Calculated properties

Within HSE, TiNb2Cu12 [I4/m, tetragonal] (remark: doubtful: it includes the strain energy of another functional's geometry) is found to have a formation energy per atom of 0.12 eV atom⁻¹.